{"compound": "orthorhombic ordered GaAs0.25Sb0.75", "space_group": "Fmm2", "method": "MACE-MPA-0 (machine-learned potential)", "formation energy [eV/atom]": -0.19}
{"compound": "monoclinic C1 Hf6 N5", "space_group": "C2/m", "method": "DFT (PBEsol)", "density of states within about 0.4 eV of the Fermi level [states/eV per atom]": 0.258}